Computed values

| Compound | Space group | System | Theory | Remark | WF [eV] |
|---|---|---|---|---|---|
| Zr$_{5}$Ga$_{3}$ | - | (101)-cut slab, thickness ~7 Å, Al replacing the outermost Ga atoms | r²SCAN | - | 3.75 |
| SrAuAg | Pnma | (110) surface, 7.9 Å film | PBEsol | - | 3.40 |
| Pt2NiAg | - | (11-20) film, about 8 Å thick, with Cu for the outermost Ag | PBEsol | - | 5.00 |
| Y$_{3}$PtZn$_{3}$Si$_{2}$ | - | (10$\bar{1}$0)-cut slab, slab thickness of about 12 Å, surface indexed in the ordered cell | HSE06 | - | 2.99 |
| CaScCu2Ga2 | P-3m1 | (11-20) surface, 4.3 Å film | vdW-DF | - | 3.39 |
| VCo2Ga3 | P4/mmm | (110) surface, 5.9 Å film | r²SCAN | doubtful | 4.63 |
| Sc2ZrNiAu2Al3 | - | (010) film, about 12 Å thick ({10-10} on the underlying hexagonal axes), with Cu for the outermost Au | LDA | - | 3.22 |
| VNi$_{2}$Al (110) | No. 123 | 5.6 Å thin film | r²SCAN | doubtful: the cells may be in different spin or electronic states, so their differences needn't come from the stated change | 4.65 |
| Zr$_{2}$S$_{3}$ (11$\bar{2}$0) | No. 148 | 9.2 Å thin film | HISS | - | 4.66 |
| PdAg5Sn2 | P3m1 | (11-20) surface, 7.7 Å film | LDA | - | 4.37 |
| CaTiIr$_{2}$Ge (100) | No. 119 | 6.0 Å thin film | HSE12s | - | 3.71 |
| CaCuO2 | Cmcm | (001) surface, 5.7 Å film | r²SCAN | - | 3.63 |
| La$_{6}$RuSn$_{2}$ (10$\bar{1}$0) | No. 189 | 21.8 Å thin film | PBEsol | - | 2.63 |
| Hf$_{3}$Zr$_{2}$N$_{4}$ (110) | No. 12 | 9.0 Å thin film | HSE06 | - | 3.53 |
| Sc$_{3}$CuZn$_{3}$Si$_{2}$ (10$\bar{1}$0) | No. 189 | 16.6 Å thin film | PBEsol | - | 3.46 |
| Rh5Pt2 | I4/mmm | (101) surface, 8.0 Å film | r²SCAN+SOC | - | 4.82 |
| NbPdSi (10$\bar{1}$0) | No. 189 | 14.8 Å thin film | HSE12s | - | 4.30 |
| Ti$_{5}$Sb (010) | No. 65 | 13.0 Å thin film | r²SCAN | - | 4.42 |
| Sr$_{3}$MgIn (010) | No. 63 | 11.0 Å thin film | LDA | - | 2.68 |
| Ta$_{2}$Cr (001) | No. 139 | 14.5 Å thin film | r²SCAN | - | 4.17 |
| Fe$_{2}$PdNi$_{6}$ (001) | No. 12 | 14.3 Å thin film | PBEsol | - | 4.61 |
| CaCuAs (11$\bar{2}$0) | No. 187 | 10.2 Å thin film | r²SCAN | doubtful | 3.69 |
| Ta$_{5}$Te$_{2}$ | - | $\mathrm{Sb_{Ta}}$ (next to 13 Ta and 1 Te) in a sheet, 1-in-20 replacement | MS0 | doubtful | 4.11 |
| La$_{2}$Ni$_{2}$Ga (100) | No. 65 | 3.9 Å thin film | optB88-vdW | doubtful | 1.99 |